Computed values

vdW-DF-C09 predicts that Fe replacing Mo (site 4 of 4) in ordered MoS₁.₅Te₀.₅ (space group Pmm2) (1 of 8 replaced) (remark: doubtful) has a total magnetization of the cell of 2.045 μB.

WC predicts that a neutral vacant Te site in ordered PbSe₀.₅Te₀.₅ (space group P4/nmm) (simulation box of 32 atoms) has a total magnetization of the cell of 0.001 μB and a largest on-site spin moment of 0.000 μB.

SOGGA predicts that B substituting for Si in Ca2GeSiN4 (space group I-4) (1 in 4) has a total magnetization of the cell of 0.963 μB and a largest on-site spin moment of 0.107 μB.

LDA gives Tl substituting for Hg in Cu2HgSiS4 (space group Pmn21) (1 in 4) (remark: doubtful) a total magnetization of the cell of 0.332 μB and a largest on-site spin moment of 0.047 μB.

r2SCAN predicts that Se substituting for P (site 1 of 3) in Al2B6N5P3 (space group P3m1) (8.33% Se) (remark: doubtful) has a total magnetization of the cell of 0.485 μB and a largest on-site spin moment of 0.005 μB.

PBEsol predicts that a neutral vacant Fe site in Fe₃GaSn₂ (space group P6/mmm) (simulation box of 36 atoms) (remark: doubtful: the moment doesn't fit the electron count, so bands are partly filled on this k-mesh) has a total magnetization of the cell of 1.403 μB and a largest on-site spin moment of 2.123 μB.

r2SCAN predicts that a neutral vacant Ge site (site 3 of 10) in Ge₅Sn (space group P3m1) (simulation box of 48 atoms) (remark: doubtful: a label or description may not fit the structure that was computed) has a total magnetization of the cell of 0.080 μB and a largest on-site spin moment of 0.103 μB.

PBEsol predicts that S replacing N (site 2 of 2) in CMgN₂ (space group Pnma) (1 of 16 replaced) has a total magnetization of the cell of 1 μB and a largest on-site spin moment of 0.152 μB.

PBEsol gives a neutral K vacancy in KCaAs (space group P4/nmm) (24-atom cell) a total magnetization of the cell of 0.994 μB and a largest on-site spin moment of 0.171 μB.

r²SCAN+D3(BJ) gives Ag replacing Cd (next to 4 S) in Cd₃Mg₂S₄Te (space group I4̄m2) (1 of 15 replaced) a total magnetization of the cell of 1 μB and a largest on-site spin moment of 0.130 μB.

rVV10 predicts that Bi substituting for Te (5-fold site) in β-TeI (space group C2/m) (1 in 12) has a total magnetization of the cell of 1 μB and a largest on-site spin moment of 0.241 μB.

PBEsol gives Ga replacing vanadium in wakefieldite (O₄VY) (1 of 8 replaced) a total magnetization of the cell of 2 μB and a largest on-site spin moment of 0.321 μB.